DFT results

Calculations on the reaction O3* → O2* + O* on Ru(0001) precovered with 9.8 O per nm² (1.02 nm² cell) with rev-vdW-DF2 (remark: this method missed its lab check on clean surfaces' barriers; any barrier to entering the layer is left out; no saddle was found on the path) yield an energy of the highest point on the proposed path relative to the gas-phase reactant of -2.65 eV.